Crystal & System & Theory & Remark & Isotropic hf interaction constant a of ⁶⁹Ga [MHz] & ⁶⁹Ga anisotropic hyperfine parameter b (A∥ = a + 2b) [MHz] \\
\hline
GaN & Cd-for-Ga substitution next to a Si-for-Ga substitution (Cd$_{Ga}$–Si$_{Ga}$), charge +1, spin 1/2, about C1 symmetry, nucleus: Ga with 4 N at 1.93 to 1.97 Å, 5.16 Å from the atom with the most spin & DD-PBE0 on HSE06 geometries & the isotropic part lacks core polarization & -19.5 & 2.78 \\